DFT results

## ScInN2 [P4/mmm], +3.6% uniaxial strain along [110]
r²SCAN results
calculated energy gap: 0.7 eV

## CoCu [Cmmm], at 5 GPa
LDA results
calculated energy gap: 0.0 eV

## LiCoOSe [R3m, #160]
HSEsol results
calculated energy gap: 2.5 eV

## LuNaAsCl, two-dimensional (2D) nanosheet
PBE0@PBE results
calculated energy gap: 2.0 eV